Computed values

When a Ga atom (bonded to 4 O; 2.78 Å from the defect) at interstitial H (charge -1; as H on metal; nearest metals In at 1.8 Å, Ga at 2.8 Å, In at 3.1 Å, In at 3.1 Å and Zn at 3.2 Å) in low-density non-crystalline InGaZnO₄ (mass density 4.75 g/cm³) is calculated with r²SCAN (remark: not checked against measurements; a learned potential made the glass; usually not the lowest form at this charge; without the cell's charged background, about 0.2 eV higher per unit of positive charge; with the core hole its sign may differ), the initial-state Ga 1s binding-energy shift (relative to its element's mean in the defect-free film) is -0.65 eV and the initial-state Ga 1s binding-energy shift (relative to the same atom without the defect) is -0.53 eV.